Task: estimate the r2SCAN+rVV10 result for AgTi2TaS6 (0001) (space group R-3).
Answer: work function 4.00 eV

Task: estimate the r²SCAN result for the (311) surface of Pt5Si2 (space group C2/c).
Answer: work function 5.33 eV

Q: What does r²SCAN give for KPdPb (010) (space group Pnma)?
A: The work function is 2.67 eV.

Q: What does r2SCAN+rVV10 give for the (001) surface of GaThTe (space group P4/nmm)?
A: The work function is 4.63 eV.

Q: What does r²SCAN give for Rh3P2 (111) (space group P-4m2)?
A: The work function is 4.87 eV.

Task: estimate the r²SCAN result for the (112) surface of LaCu2B2C (space group I4/mmm).
Answer: work function 3.38 eV

Q: What does r²SCAN give for Nb4CuSiSb2 (110) (space group I4/mcm) (same facet, different termination)?
A: The work function is 4.65 eV.

Q: What does r²SCAN give for Ba2CaPd2 (11-20) (space group R-3)?
A: The work function is 2.17 eV.

Q: What does r²SCAN give for Ba2IrGa (100) (space group Pnma) (same facet, different termination)?
A: The work function is 1.82 eV.

Task: estimate the r²SCAN result for AcThB2C2 (001) (space group C2/m).
Answer: work function 1.90 eV

Task: estimate the r²SCAN result for the (110) surface of CaPdSi3 (space group I4mm).
Answer: work function 4.10 eV

Task: estimate the r²SCAN result for MgAu2 (110) (space group I4/mmm).
Answer: work function 4.37 eV

Task: estimate the r2SCAN+rVV10 result for CsIr2Si2 (001) (space group I4/mmm).
Answer: work function 1.15 eV

Task: estimate the r²SCAN result for KNi2As2 (001) (space group I4/mmm) (spin polarisation off).
Answer: work function 1.05 eV

Task: estimate the r²SCAN result for Lu3Ir (011) (space group Pnma).
Answer: work function 3.04 eV

Q: What does GGA-PBE give for BaAuSb (10-12) (space group P63/mmc)?
A: The work function is 3.40 eV.

Task: estimate the r²SCAN result for ReOsIr2 (100) (space group Pmma).
Answer: work function 5.44 eV

Q: What does r2SCAN+rVV10 give for Zr2WPd (110) (space group Fm-3m)?
A: The work function is 4.27 eV.

Task: estimate the r²SCAN result for CeMg2Si2-type BaPd2As2 (113).
Answer: work function 3.54 eV

Q: What does r²SCAN give for the (10-12) surface of BaCuP (space group P63/mmc)?
A: The work function is 2.60 eV.

Q: What does GGA-PBEsol give for Ag9Au2Sb (001) (space group C2/m)?
A: The work function is 4.74 eV.

Q: What does r²SCAN give for LiBaSrPt (100) (space group F-43m)?
A: The work function is 2.62 eV.

Q: What does r2SCAN+rVV10 give for Ra3BiN (110) (space group Pm-3m)?
A: The work function is 1.69 eV.

Q: What does r2SCAN+rVV10 give for the (0001) surface of SrCu2Si (space group P63/mmc) (another cut)?
A: The work function is 2.77 eV.